Computed values

The (0001) surface of corundum-type In2O3 (R-3c) (9.7 Å film) was studied in PBE+D3(BJ), where its E_vac − E_CBM equals 4.99 eV. Measurements on In2O3 (Ia-3) find an electron affinity of 4.45 eV.
The (100) facet of α-CaH2 (11.8 Å thin film) was studied in r²SCAN+D4, where its E_vac − E_CBM equals 2.03 eV.
Within rVV10, a sheet of BAs (P63/mmc) (3 layers) is found to have an E_vac − E_CBM of 4.86 eV.
Within r²SCAN+D3(BJ), the (010) facet of Ge3Si (No. 44) (hydrogen-terminated film, 6.5 Å thick) is found to have an E_vac − E_CBM of 3.51 eV.
The (11-20) facet of CsRbH2 (No. 166) (11.0 Å thin film) was studied in PBE+D3(BJ), where its E_vac − E_CBM equals 0.62 eV.
A sheet of WSSe (P-3m1) (4 layers) was studied in HSE06@PBE, where its E_vac − E_CBM equals 3.32 eV.
The (001) facet of FeSe2 (No. 205) (5.7 Å thin film) was studied in DFT-r2SCAN (remark: doubtful), where its E_vac − E_CBM equals 4.54 eV.
The (11-20) surface of O3-type NaCrS2 (R-3m) (7.1 Å film) was studied in HSEsol, where its E_vac − E_CBM equals 3.82 eV.
Within DFT (LDA), a two-dimensional crystal of 3R-GaSe (1-layer slab) is found to have an E_vac − E_CBM of 4.18 eV. As measured, GaSe (phase not stated) has an electron affinity of 3.35 eV.
Within DFT-PBEsol, a (010)-cut slab of CaF2 (~7 Å thick, outermost F replaced by Cl) is found to have an E_vac − E_CBM of 2.02 eV.
Within DFT-PBE, a neutral Se vacancy (site 2 of 5) in a sheet of Sn3SSe5 (27 atoms/cell) (remark: doubtful) is found to have an E_vac − E_CBM of 4.74 eV.
A (010) film of SrCaH4 (about 14 Å thick (on the ordered crystal's own axes), with Br for the outermost H) was studied in DFT-PBE, where its E_vac − E_CBM equals 2.88 eV.